Computed values

crystal & symmetry & system & functional & nearest-neighbour Ti–S distance, charge state +3 [angstrom] & nearest-neighbour Ti–S distance, charge state +2 [angstrom] & nearest-neighbour Ti–S distance, charge state +1 [angstrom] & nearest-neighbour Ti–S distance, charge state 0 [angstrom] & nearest-neighbour Ti–S distance, charge state -1 [angstrom] & nearest-neighbour Ti–S distance, charge state -2 [angstrom] \\
\hline
triclinic Ge4Se3S & P-1 & Ti_i, ordered alloy & HSE06 & 2.35 & 2.38 & 2.39 & 2.46 & 2.28 & 2.51 \\